{"compound": "near-interface oxygen vacancy in a-SiO2/a-InGaZnO4", "system": "2.2 Å into the amorphous InGaZnO4 from interface 2, total charge 0, reaction: the O vacancy + H2 → 2 H on its cations", "method": "r2SCAN + transition-state theory with a kT/h prefactor", "remark": "one path at one site in one model; an end point may not be fully relaxed; the products have a lower arrangement; not checked against measurements", "log10 of the zero-point-corrected reverse rate per second (at 125 °C)": -1.1, "log10 of the zero-point-corrected reverse rate per second (at 400 °C)": 4.8}
{"compound": "SiO2 on Si(110)", "system": "Si dangling bond (backed by three Si, a centre of the Pb family) near the interface, 0.9 Å into the Si from interface 1, total charge 0, reaction: Si• + NH3 → Si-NH2 + H", "method": "RPBE + transition-state theory with a kT/h prefactor", "remark": "one path at one site in one model; the released atom ends up bonded, not free; an end point may not be fully relaxed; more than one step, with one saddle converged; not checked against measurements", "log10 of the zero-point-corrected reverse rate per second (at 125 °C)": 8.8, "log10 of the zero-point-corrected reverse rate per second (at 400 °C)": 10.7}